ωB97M-V//r²SCAN+rVV10 gives the reaction La* + 3 Cl* + 2 HI(g) → La vacancy + LaClI2(g) + 2 HCl(g) at a top La atom (originally bonded to 8 Cl) on LaCl3(10-10) (1.96 nm² cell) (remark: r2SCAN+rVV10 missed its lab check on which materials etch) an overall reaction energy per atom removed of 5.51 eV.